## hydroxylated monoclinic HfO2(-111) surface with 2.3 terminal and 2.3 bridging OH groups per nm², reaction O-H* + HfCl4 → O-HfCl3* + HCl at a full inhibitor layer of aniline (bound by aniline + OH* → C6H6N* + H2O; 4.6 per nm²), less one molecule per cell,, cell footprint 1.31 nm², gas pressure set to 10 Pa
transition-state theory on ωB97M-V//r2SCAN+rVV10 results
remark: not checked against measurements; with estimated vibrations
log10 of net reaction events per site per second at 150 °C, disregarding competing reactions: -1.7
log10 of net reaction events per site per second at 250 °C, disregarding competing reactions: -1.7
log10 of net reaction events per site per second at 350 °C, disregarding competing reactions: -1.6

## bare W(110) slab, reaction Al(iBu)3 → Al(iBu)2* + iBu* (Al(iBu)3 = triisobutylaluminium) at a full inhibitor layer of aniline (bound by aniline → C6H6N* + ½ H2; 2.7 per nm²), less one molecule per cell,, 1.48 nm² supercell
r2SCAN+rVV10 results
remark: not checked against measurements; from a constrained structure, not a true saddle
transition-state energy referenced to the reactants at infinite separation: -1.29 eV
barrier height measured from the adsorbed state: 0.59 eV
change in transition-state energy due to the inhibitor (inhibited − uninhibited, most favorable site on each): 1.74 eV

## clean TiN(100), reaction NiCp2 → C10H9Ni* + H* (by C-H scission, with the H going to the surface's N; NiCp2 = bis(cyclopentadienyl)nickel), 1.16 nm² supercell
RPBE//r2SCAN+rVV10 results
remark: r2SCAN+rVV10 missed its lab check on barriers; a higher saddle may lie on the way; a lower path may exist
transition-state energy referenced to the reactants at infinite separation: 1.47 eV

## amorphous SiO2 with 4.1×10¹⁴ OH/cm², tricarbonyl(trimethylenemethane)ruthenium adsorbed on a full inhibitor layer of (dimethylamino)dimethyl(octyl)silane (bound by SiMe2(nOct)(NMe2) + H* → SiC10H23* + C2H7N; 2.8 per nm²), less one molecule per cell,, cell footprint 1.45 nm², gas pressure set to 10 Pa
transition-state theory on optB88-vdW//r2SCAN+rVV10 results
remark: not checked against measurements; one patch of a glass that a learned potential made; the reference layer relaxed to a lower form; the slab has a lower form; with estimated vibrations
log10 of the equilibrium site occupancy (fraction of sites) by the intact molecule at 250 °C, neglecting reactions: -5.3

## bare Ru(0001) slab, reaction [C2H5O]* + Ru(EtCp)(dmpd) → dmpd* + [C2H5O]Ru(EtCp) (Ru(EtCp)(dmpd) = (2,4-dimethylpentadienyl)(ethylcyclopentadienyl)ruthenium) at a full inhibitor layer of ethanol (bound by EtOH → C2H5O* + ½ H2; 5.7 per nm²), cell footprint 1.57 nm², gas pressure set to 10 Pa
transition-state theory on rev-vdW-DF2//r2SCAN+rVV10 results
remark: not checked against measurements; a higher saddle may lie on the way; an inhibitor lifts off the surface, over an unknown barrier; from a constrained structure, not a true saddle; the separated products may be too high; with estimated vibrations
log10 of net reaction events per site per second at 150 °C, disregarding competing reactions: -34.2
log10 of net reaction events per site per second at 250 °C, disregarding competing reactions: -27.2
log10 of net reaction events per site per second at 350 °C, disregarding competing reactions: -22.5